compound & case & method & remark & most stable charge state over the full EF range of the a-In2O3 bandgap [e] \\
\hline
missing O atom near the interface of amorphous HfO2 with amorphous In2O3 & 1.0 Å from interface 1 in a-HfO2, coordinated by 3 Hf and 1 In & TASK & one site in one model; shallow levels aren't counted; a lower structure may be missing & 2 \\